Computed values

HSE06+D3 predicts that C6F6 (space group P2_1/c, No. 14) has a theoretical density of 2.072 g/cm^3, an average nearest-neighbor distance ⟨dNN⟩ of 1.331 Å, a lattice parameter a of 5.973 Å, a b of 4.780 Å, a cell parameter along the c axis of 10.56 Å and a conventional-cell β of 98.54 deg. As measured, C6F6 (phase not stated) has a density of 2.7 g/cm³. r²SCAN gives MoB3 (space group R-3m, No. 166) a theoretical density of 6.293 g/cm^3, an average nearest-neighbor distance ⟨dNN⟩ of 1.851 Å, a lattice parameter a of 3.011 Å, a cell parameter along the c axis of 25.90 Å and an average Mo-site bond length (10 nearest neighbors) of 2.326 Å. GGA-PBEsol gives ZnAg2SiSeTe3 (space group Cm, No. 8) a theoretical density of 5.793 g/cm^3, an average nearest-neighbor distance ⟨dNN⟩ of 2.500 Å, a lattice parameter a of 8.339 Å, a b of 8.468 Å, a cell parameter along the c axis of 7.493 Å and a conventional-cell β of 123.4 deg. r²SCAN gives Al8MoTi3 (space group Cm, No. 8) a theoretical density of 4.078 g/cm^3, an average nearest-neighbor distance ⟨dNN⟩ of 2.684 Å, a lattice parameter a of 7.796 Å, a b of 7.879 Å, a cell parameter along the c axis of 6.345 Å and a conventional-cell β of 107.9 deg. r²SCAN gives CdTe (space group Pm-3m) a theoretical density of 7.422 g/cm^3, an average nearest-neighbor distance ⟨dNN⟩ of 3.267 Å, a lattice parameter a of 3.773 Å and an average Cd-site bond length (8 nearest neighbors) of 3.267 Å. As measured, CdTe (F-43m) has a density of 5.85 g/cm³ (polycrystal, hot-pressed). GGA-PBEsol gives PtSrAs2 (space group Cmcm, No. 63) a theoretical density of 8.310 g/cm^3, an average nearest-neighbor distance ⟨dNN⟩ of 2.679 Å, a lattice parameter a of 4.444 Å, a b of 16.69 Å, a cell parameter along the c axis of 4.662 Å and an average Sr-site bond length (15 nearest neighbors) of 3.390 Å. r²SCAN gives MnK3Cl5 (space group I4/mcm, No. 140) a theoretical density of 2.285 g/cm^3, an average nearest-neighbor distance ⟨dNN⟩ of 2.721 Å, a lattice parameter a of 8.419 Å, a cell parameter along the c axis of 14.33 Å and an average distance from the K site to its first coordination shell of 3.357 Å. r²SCAN gives PbMn2MgO6 (space group R3, No. 146) a theoretical density of 6.825 g/cm^3, an average nearest-neighbor distance ⟨dNN⟩ of 1.972 Å, a lattice parameter a of 5.263 Å, a cell parameter along the c axis of 13.31 Å and an average Pb-site bond length (6 nearest neighbors) of 2.430 Å. r²SCAN predicts that Tl4AsP3S8Se8 (space group C2) has a theoretical density of 4.636 g/cm^3, an average nearest-neighbor distance ⟨dNN⟩ of 2.220 Å, a lattice parameter a of 18.50 Å, a b of 9.447 Å, a cell parameter along the c axis of 8.483 Å and a conventional-cell β of 115.1 deg. r²SCAN gives Ti7Ni (space group I4/mmm) a theoretical density of 5.082 g/cm^3, an average nearest-neighbor distance ⟨dNN⟩ of 2.703 Å, a lattice parameter a of 4.490 Å, a cell parameter along the c axis of 12.76 Å and an average Ti-site bond length (8 nearest neighbors) of 2.769 Å. r²SCAN gives LiZrCoSi (space group P-43m) a theoretical density of 5.717 g/cm^3, an average nearest-neighbor distance ⟨dNN⟩ of 2.566 Å and a lattice parameter a of 5.992 Å. r²SCAN predicts that Cr4C3O (space group Cmmm, No. 65) has a theoretical density of 5.863 g/cm^3, an average nearest-neighbor distance ⟨dNN⟩ of 2.065 Å, a lattice parameter a of 5.904 Å, a b of 8.474 Å, a cell parameter along the c axis of 2.944 Å and an average Cr-site bond length (6 nearest neighbors) of 2.096 Å. r²SCAN gives BaSrH2Br4 (space group P1) (P1 order with 58% unlike pairs) a theoretical density of 3.971 g/cm^3, an average nearest-neighbor distance ⟨dNN⟩ of 2.464 Å, a lattice parameter a of 7.733 Å, a b of 8.498 Å and a cell parameter along the c axis of 11.46 Å. GGA-PBEsol gives GaAlIr2 (space group Fm-3m, No. 225) a theoretical density of 14.66 g/cm^3, an average nearest-neighbor distance ⟨dNN⟩ of 2.606 Å, a lattice parameter a of 6.019 Å and an average Al-site bond length (8 nearest neighbors) of 2.606 Å. GGA-PBEsol predicts that Nb2Na2Se3O (space group P3m1, No. 156) has a theoretical density of 5.751 g/cm^3, an average nearest-neighbor distance ⟨dNN⟩ of 2.533 Å, a lattice parameter a of 3.342 Å, a cell parameter along the c axis of 14.47 Å and an average O-site bond length (6 nearest neighbors) of 2.419 Å. GGA-PBEsol predicts that ScS2 (space group P2_1/c, No. 14) has a theoretical density of 3.597 g/cm^3, an average nearest-neighbor distance ⟨dNN⟩ of 2.469 Å, a lattice parameter a of 7.431 Å, a b of 3.648 Å, a cell parameter along the c axis of 7.430 Å and a conventional-cell β of 90.14 deg. HSE predicts that MgPbS2 (space group Pmc21) has a theoretical density of 4.358 g/cm^3, an average nearest-neighbor distance ⟨dNN⟩ of 2.511 Å, a lattice parameter a of 4.106 Å, a b of 8.901 Å, a cell parameter along the c axis of 6.165 Å and an average Pb-site bond length (4 nearest neighbors) of 2.916 Å. GGA-PBEsol gives MgS2 (space group Pa-3) a theoretical density of 2.635 g/cm^3, an average nearest-neighbor distance ⟨dNN⟩ of 2.250 Å, a lattice parameter a of 6.063 Å and an average S-site bond length (4 nearest neighbors) of 2.453 Å. GGA-PBEsol gives SnCuLiTe3 (space group P2_1/m, No. 11) a theoretical density of 6.075 g/cm^3, an average nearest-neighbor distance ⟨dNN⟩ of 2.768 Å, a lattice parameter a of 8.393 Å, a b of 4.360 Å, a cell parameter along the c axis of 8.607 Å and a conventional-cell β of 96.92 deg. HSE gives BaVAsO6 (space group P-31c) a theoretical density of 4.852 g/cm^3, an average nearest-neighbor distance ⟨dNN⟩ of 1.930 Å, a lattice parameter a of 4.972 Å and a cell parameter along the c axis of 11.48 Å. r²SCAN gives Zr2TiCo3Cu6 (space group Cmmm) a theoretical density of 8.427 g/cm^3, an average nearest-neighbor distance ⟨dNN⟩ of 2.472 Å, a lattice parameter a of 8.211 Å, a b of 15.03 Å and a cell parameter along the c axis of 5.034 Å. HSE predicts that Hg2Pb3S5 (space group C2/m, No. 12) has a theoretical density of 7.803 g/cm^3, an average nearest-neighbor distance ⟨dNN⟩ of 2.614 Å, a lattice parameter a of 12.74 Å, a b of 5.992 Å, a cell parameter along the c axis of 8.662 Å and a conventional-cell β of 130.4 deg. r²SCAN gives TaP (space group Cmcm, No. 63) a theoretical density of 11.34 g/cm^3, an average nearest-neighbor distance ⟨dNN⟩ of 2.502 Å, a lattice parameter a of 3.196 Å, a b of 8.925 Å, a cell parameter along the c axis of 4.351 Å and an average P-site bond length (2 nearest neighbors) of 2.502 Å. Experiment gives TaP (NbAs type, I41md) a density of 10.9 g/cm³. r²SCAN predicts that Ag3Pt (space group Pm-3m, No. 221) has a theoretical density of 12.95 g/cm^3, an average nearest-neighbor distance ⟨dNN⟩ of 2.865 Å, a lattice parameter a of 4.052 Å and a minimum Pt–neighbor distance d_min of 2.865 Å.